1. indium antimonide (F-43m), under (111)[1-10] shear, all other stress components relaxed: r2SCAN relative volume change at 1.4% shear strain 0.0 %, relative volume change at 3.5% shear strain 0.0 %, relative volume change at 7% shear strain -0.1 %, relative volume change at 10.5% shear strain -0.2 %, relative volume change at 14% shear strain -0.5 %, relative volume change at 17.5% shear strain -0.8 %
2. non-crystalline In2O3, In atom (bonded to 5 O at 2.07 to 2.20 Å), pristine, quenched model 7: LAK on r2SCAN geometries (remark: such values missed their lab check, which had only other elements; a learned potential made the glass) C_Q(¹¹⁵In) 77 MHz
3. pristine Pt(111), ordered monolayer of the phosphonic acid C6H7O3P (R-PO(OH)2 → RPO3* + H2, R = phenyl): rev-vdW-DF2 (remark: this kind of calculation missed its lab check) surface density that minimises the energy per adsorbed molecule (3.75, 4.28 and 5 compared) 5.00 molecules/nm²
4. amorphous In-Ga-Zn oxide (In:Ga:Zn = 1:4:1), Ga atom (bonded to 4 O at 1.81 to 1.92 Å) (the lower in coupling of 2 such), defect-free, quenched sample 3: LAK on r2SCAN geometries (remark: such values missed their lab check; a learned potential made the glass) C_Q (e²qQ/h) of ⁷¹Ga -19.5 MHz
5. ditantalum nitride (P-31m), Ar interstitial (Ar(i)), another low-energy site, Ar with 6 Ta and 8 N neighbors, 2.16 Å from the nearest ideal Ta lattice position: r2SCAN Ar Bader charge -0.32 e, V_Bader(Ar) 13.1 Å³
6. the reaction ScI3* → ScI2* + I* on Al/Sc-terminated Al3Sc(111) precovered with 8.6 CH3 per nm², 1.16 nm² cell: harmonic transition-state theory on rev-vdW-DF2 (remark: this method missed its lab check on clean surfaces' barriers; may be too fast, as any rise to the separated fragments isn't counted) log10(kf/s⁻¹) at 200 °C -5.2, log10(kf/s⁻¹) at 300 °C -2.1, log10(kf/s⁻¹) at 400 °C 0.0, log10 of the reactive sticking probability at 300 °C, assuming no blocking by the layer -7.2
7. amorphous 2:1:2 indium-gallium-zinc oxide, O atom (of a hydroxyl; neighbours Zn at 2.07 Å (which has 4 O), In at 2.27 Å (6 O), In at 2.37 Å (6 O); H at 0.970 Å; 0.97 Å from the defect) at interstitial H (charge +1; as a hydroxyl; nearest metals Zn at 2.4 Å, In at 2.7 Å, In at 2.7 Å, In at 2.8 Å and Zn at 2.9 Å): r2SCAN (remark: such values missed their lab check; a learned potential made the glass) ¹⁷O quadrupolar coupling constant C_Q -5.93 MHz, asymmetry ηQ of the quadrupole coupling tensor 0.40
8. (110) surface of CoF2, reaction Co* + 2 F* + 2 Hhfac(g) → Co vacancy + Co(hfac)2(g) + 2 HF(g) at a top Co atom (originally bonded to 5 F), 1.25 nm² surface cell: RPBE//r2SCAN+rVV10 (remark: r2SCAN+rVV10 missed its lab check on which materials etch; another spin state is close in energy; its electronic state is in doubt) ΔE_rxn per atom removed (overall reaction) 0.67 eV
9. Ge(111) covered by 1 ML H (one per top Ge atom), etch step (*Ge)SiBr3 + H(g) → *Ge• + SiHBr3(g) (H• breaking the last Si-Ge back bond, from the Si side), 1.25 nm² surface cell: rev-vdW-DF2//r2SCAN+rVV10 (remark: not checked against measurements) reaction energy from the separated reactants to the separated products -1.11 eV, final-state energy before desorption, relative to the separated reactants -1.45 eV, desorption energy of the gaseous reaction product 0.35 eV
10. α-cristobalite SiO2 (101) with silanol number αOH = 4.9 nm⁻² (single silanols), C atom (in C6H18ClGaSbSi2; bonded to 3 H and Si; one of 6 alike) of the adsorbed product of the step O-GaCl2* + Sb(SiMe3)3 → O-GaCl(Sb(SiMe3)2)* + SiMe3Cl (earlier: GaCl3 monomer binds at O-H and loses Cl as HCl), adsorbed at a surface density of 0.61 × 10¹⁴ per cm²: r2SCAN ΔSCF on r2SCAN+rVV10 geometries (remark: not checked against measurements; the product may have lower forms; less sure, as electrons probably drifted into a level that the hole pulls down) core-level C 1s binding-energy shift (relative to C bonded to 3 H and Si in gaseous Sb(SiMe3)3) 0.09 eV, final-state (screening) part of the C 1s shift (relative to C bonded to 3 H and Si in gaseous Sb(SiMe3)3) -0.41 eV
11. initially bare amorphous Al2O3, after adsorbing 2.7 HBr per nm², reaction HBr(g) → HBr(surface, split or whole), 1.11 nm² cell: r2SCAN+rVV10 (remark: not checked against measurements; a rebuilt layer, which a real surface needn't reach; one patch of a glass that a learned potential made) ΔEr averaged over coverage from 0 to this value -2.01 eV, interval-averaged reaction energy (coverage from 0.9/nm² to the current coverage) -1.72 eV
12. otherwise H-passivated (110) surface of Si, band of the Ge-H stretch of GeH bonded to Ge and two Si (one mode per cell) at the reacting site after the step AsH3(g) → AsH2* + H* (at two bonded surface atoms (bare Ge and bare Ge)), cell area 1.3 nm²: PBEsol (remark: not checked against measurements; the product may have lower forms; rough, from few k-points) total in-plane IR intensity per cell (both components added) 130 km/mol